According to ωB97M-V/SMD//B3LYP-D4, the aqueous cleavage of the Si-H bond of SiH-H on an edge of a ten-atom cage cut from silicon and capped with H, as on a (100) face (a cluster model of silicon) by F⁻ with NH4⁺ (3 further explicit waters, etchant at 1 mol/L, its parts already together, direct path with no adduct) (remark: this method missed its lab check) has an electronic energy of the reactant complex relative to the separated reactants of -27.6 kJ/mol, an electronic energy of the transition state relative to the separated reactants (Si-F forms, Si-H breaks and H transfer) of 52.6 kJ/mol and an electronic energy of the product complex relative to the separated reactants of -61.2 kJ/mol.
At the ωB97M-V/SMD//B3LYP-D4 level, H3PO4-induced Si–C bond scission in Si(OSiH3)2(OH)–CH3 (low-k OSG cluster model) in water (3 further explicit waters, etchant at 1 mol/L, direct path with no adduct) (remark: this method missed its lab check) shows an electronic energy of the reactant complex relative to the separated reactants of -41.4 kJ/mol, an electronic energy of the transition state relative to the separated reactants (Si-O forms, Si-C breaks and 3 H transfers) of 116.6 kJ/mol and an electronic energy of the product complex relative to the separated reactants of -129.5 kJ/mol.
At the ωB97M-V/SMD//B3LYP-D4 level, the TiF3-NH2 + H3PO4 reaction in water (Ti–N cleavage, cluster model of an oxidized Ti nitride surface) (3 further explicit waters, etchant at 1 mol/L, a path on which the metal first binds the new group) (remark: this method missed its lab check; includes the metal's uptake of water; the metal may hold too few waters) shows an electronic energy of the reactant complex relative to the separated reactants of -169.7 kJ/mol, an electronic energy of the first transition state relative to the separated reactants (Ti-O forms) of -138.7 kJ/mol, an electronic energy of the first intermediate relative to the separated reactants (with the bond whole and a new group other than water on the metal) of -152.4 kJ/mol, an electronic energy of the second transition state relative to the separated reactants (H transfer) of -143.3 kJ/mol, an electronic energy of the second intermediate relative to the separated reactants (with the bond whole and a new group other than water on the metal) of -195.6 kJ/mol and an electronic energy of the third transition state relative to the separated reactants (Ti-N breaks and H transfer) of -141.8 kJ/mol.
According to ωB97M-V/SMD//B3LYP-D4, the aqueous oxidation of the Ge-H bond of Ge(SiH3)3-H (a cluster model of SiGe) by peracetic acid with HF (3 further explicit waters, etchant at 1 mol/L, its parts already together, one-step oxidation) (remark: this method missed its lab check) has an electronic energy of the reactant complex relative to the separated reactants of -26.4 kJ/mol and an electronic energy of the product complex relative to the separated reactants of -388.1 kJ/mol.
According to ωB97M-V/SMD//B3LYP-D4, the Si-O bond-breaking step in wet etching of low-k OSG (modeled by the Si(CH3)2(OH)-OSiH3 cluster) by H3PO4 plus H3O⁺ in water (3 further explicit waters, etchant at 1 mol/L, its parts already together, direct path with no adduct) (remark: this method missed its lab check) has an electronic energy of the reactant complex relative to the separated reactants of -49.0 kJ/mol, an electronic energy of the transition state relative to the separated reactants (Si-O forms, Si-O breaks and 2 H transfers) of 17.9 kJ/mol and an electronic energy of the product complex relative to the separated reactants of -44.7 kJ/mol.
According to ωB97M-V/SMD//B3LYP-D4, the aqueous oxidation of the Si-H bond of SiH2(CH3)-H (a cluster model of hydrogen-rich SiC or SiCO) by H2O2 (3 further explicit waters, etchant at 1 mol/L, one-step oxidation) (remark: this method missed its lab check) has an electronic energy of the reactant complex relative to the separated reactants of -13.9 kJ/mol, an electronic energy of the transition state relative to the separated reactants (Si-O forms, H-O forms, Si-H breaks and O-O breaks) of 102.0 kJ/mol and an electronic energy of the product complex relative to the separated reactants of -457.7 kJ/mol.
According to ωB97M-V/SMD//B3LYP-D4, Si-Si oxidation in the SiH2(SiH3)-SiH3 silicon cluster model by H2O2(aq) (no further explicit waters, etchant at 1 mol/L, one-step oxidation) (remark: this method missed its lab check) has an electronic energy of the reactant complex relative to the separated reactants of -11.3 kJ/mol, an electronic energy of the transition state relative to the separated reactants (2 Si-O bonds form, Si-Si breaks and O-O breaks) of 113.8 kJ/mol and an electronic energy of the product complex relative to the separated reactants of -514.6 kJ/mol.
At the ωB97M-V/SMD//B3LYP-D4 level, the aqueous reaction of HF with B(OH)2-OSi(OH)3 (a model cluster for borosilicate glass) that breaks the B–O bond (1 further explicit water, etchant at 1 mol/L, associative path) (remark: this method missed its lab check) shows an electronic energy of the reactant complex relative to the separated reactants of -27.8 kJ/mol, an electronic energy of the first transition state relative to the separated reactants (B-F forms and H transfer) of 6.0 kJ/mol, an electronic energy of the first intermediate relative to the separated reactants (adduct) of -3.9 kJ/mol, an electronic energy of the second transition state relative to the separated reactants (H transfer) of 8.9 kJ/mol, an electronic energy of the second intermediate relative to the separated reactants (adduct) of -41.9 kJ/mol and an electronic energy of the third transition state relative to the separated reactants (2 H transfers) of 3.6 kJ/mol.
At the ωB97M-V/SMD//B3LYP-D4 level, the aqueous cleavage of the Si-Si bond of SiH-Si at a corner of a ten-atom cage cut from silicon and capped with H, as on a (111) face (a cluster model of silicon) by HF with H3O⁺ (3 further explicit waters, etchant at 1 mol/L, its parts already together, direct path with no adduct) (remark: this method missed its lab check) shows an electronic energy of the reactant complex relative to the separated reactants of -23.0 kJ/mol, an electronic energy of the transition state relative to the separated reactants (Si-F forms, Si-Si breaks and 3 H transfers) of 96.6 kJ/mol and an electronic energy of the product complex relative to the separated reactants of -75.3 kJ/mol.
According to ωB97M-V/SMD//B3LYP-D4, aqueous-phase scission of the indium–nitrogen bond in In(OH)F(H2O)-NHIn(OH)2(H2O) (a molecular model for InN) by HF (3 further explicit waters, etchant at 1 mol/L, a path on which the metal first binds the new group) (remark: this method missed its lab check; includes the metal's uptake of water; the metal may hold too few waters; forms with a further bridge, which can be much lower, were left out) has an electronic energy of the reactant complex relative to the separated reactants of -145.0 kJ/mol, an electronic energy of the first transition state relative to the separated reactants (In-F forms) of -120.0 kJ/mol, an electronic energy of the intermediate relative to the separated reactants (with the bond whole and a new group other than water on the metal) of -147.4 kJ/mol and an electronic energy of the product complex relative to the separated reactants of -148.3 kJ/mol.
According to ωB97M-V/SMD//B3LYP-D4, H2O2-mediated oxidation of the Si–Si bond of Si(OH)3-Si(GeH3)3 (a molecular model of SiGe) in water (3 further explicit waters, etchant at 1 mol/L, multistep oxidation) (remark: this method missed its lab check) has an electronic energy of the reactant complex relative to the separated reactants of -49.1 kJ/mol, an electronic energy of the first transition state relative to the separated reactants (Si-O forms and H transfer) of 5.0 kJ/mol, an electronic energy of the intermediate relative to the separated reactants (adduct) of 4.3 kJ/mol, an electronic energy of the second transition state relative to the separated reactants (Si-O forms, Si-Si breaks, O-O breaks and 2 H transfers) of 31.0 kJ/mol and an electronic energy of the product complex relative to the separated reactants of -572.6 kJ/mol.
At the ωB97M-V/SMD//B3LYP-D4 level, the aqueous oxidation of the Si-B bond of SiH2(OH)-BH3⁻ (a cluster model of boron-doped silicon) by H2O2 with NH3 (3 further explicit waters, etchant at 1 mol/L, its parts already together, one-step oxidation) (remark: this method missed its lab check) shows an electronic energy of the reactant complex relative to the separated reactants of -42.2 kJ/mol, an electronic energy of the transition state relative to the separated reactants (Si-O forms, B-O forms, Si-B breaks and O-O breaks) of 51.2 kJ/mol and an electronic energy of the product complex relative to the separated reactants of -543.1 kJ/mol.
At the ωB97M-V/SMD//B3LYP-D4 level, the aqueous cleavage of the Si-O bond of SiH2(GeH3)-OH (a cluster model of SiGe) by H3PO4 (3 further explicit waters, etchant at 1 mol/L, direct path with no adduct) (remark: this method missed its lab check) shows an electronic energy of the reactant complex relative to the separated reactants of -38.5 kJ/mol, an electronic energy of the transition state relative to the separated reactants (Si-O forms, Si-O breaks and 3 H transfers) of 13.6 kJ/mol and an electronic energy of the product complex relative to the separated reactants of -51.4 kJ/mol.